First-principles data

At the GGA-PBEsol level, Si substituting for Ge (5-fold site) in La3Pd4Ge4 (C2/m) (1 in 12) shows a substitution energy of -0.25 eV.
According to OFR2, a Hg-for-Ag substitution (site 2 of 3) in Ni₂AgIn (P6̄m2) (1 in 9) has a density of states within about 0.4 eV of the Fermi level of 0.959 states/eV per atom.
According to HSE, Mg₂Zn₈Se₈TeS (C2) has a mean distance from Te to its 4 nearest neighbours of 2.612 Å and a mean distance from S to its 4 nearest neighbours of 2.380 Å.
At the GGA-PBEsol level, the Hf₂Nb₂Zn (101) surface (I4/mmm) (9.8 Å film) shows a density of states within about 0.2 eV of the Fermi level of 1.252 states/eV per atom.
At the DFT-LDA level, a Bi-for-Se substitution in PdSiS₂Se (C2/m) (1 in 6) shows a computed widest gap near the Fermi level of 0.374 eV and a computed gap between filled and empty levels of 0.028 eV.
At the MACE-MPA-0 (machine-learned potential) level, a Mn-for-In substitution in CsCl-type PdIn (1 in 16) shows a substitution energy of 0.35 eV.
According to HSE, a neutral Sb-on-Cu antisite (site 1 of 11) in Cu11Sb3 (Pm) (28-atom cell, Cu-rich) (remark: doubtful: it includes the strain energy of another functional's geometry) has a formation energy of 2.29 eV.
At the PET-OMAD-S (machine-learned potential) level, the (110) surface of Ta3Mo (Fm-3m) (9.2 Å film) shows a surface energy of 2.67 J/m2.
At the r²SCAN level, KLiZnTe₂ (C2/m) shows a volume of 29.8 Å³/atom.
At the GGA-PBEsol level, the LaRhAgGa₂ (100) surface (P4/nmm) (8.6 Å film) shows a surface energy of 1.25 J/m2.
According to SevenNet-l3i5 (machine-learned potential), MnRu2RhGa2 (C2/m) (remark: not the ground state) has a volume of 13.8 Å³/atom.
At the r²SCAN level, the (001) surface of BaPdIn (C2/m) (17.1 Å film) shows a surface energy of 0.45 J/m2.
According to HSE, ordered Zr₀.₆₂₅Ti₀.₃₇₅N (P4/mmm) has a density of states within about 0.4 eV of the Fermi level of 0.302 states/eV per atom.
At the EAM (force field) level, CoAl₃ (P3̄m1) shows a volume of 14.1 Å³/atom.
According to PET-MAD-S 1.6 (machine-learned potential), Li₂CaMgBr₆ (R3) has a formation energy of -1.99 eV/atom.
At the vdW-DF3-opt1 level, IrCuAl₂ (Cmme) shows a density of states within about 0.4 eV of the Fermi level of 0.097 states/eV per atom.
According to GGA-PBEsol, the Rh₂PtIn (100) surface (I4/mmm) (8.0 Å film) has a surface energy of 1.88 J/m2.
According to HSE, HfFeRhAl (F4̄3m) (remark: doubtful) has a computed band gap of 1.10 eV.
At the r2SCAN+SOC level, SrLaAg₂Ge₂ (P3̄m1) shows a density of states within about 0.2 eV of the Fermi level of 0.577 states/eV per atom.
At the MS0 level, a neutral Y vacancy in YAuSi (P6₃mc) (24-atom cell) shows a density of states within about 0.4 eV of the Fermi level of 0.386 states/eV per atom.
According to GGA-PBEsol, the Pb₃SeTe₂ (010) surface (Pmmn) (6.4 Å film) has an ionization energy of 4.41 eV.
According to DFT-LDA, a neutral Zn self-interstitial in Y₃Zn (P4/mmm) (32-atom cell) has a density of states within about 0.4 eV of the Fermi level of 1.275 states/eV per atom.
At the DFT-LDA level, the Cs₄TlCl₅ (110) surface (I4) (22.7 Å film) (remark: doubtful: it includes the strain energy of another functional's geometry) shows a surface energy of 0.20 J/m2.
At the r2SCAN+rVV10 level, Sc₄Hf₅ZrCo₄ (P1) (remark: doubtful: it includes the strain energy of another functional's geometry) shows a formation energy of -0.16 eV/atom.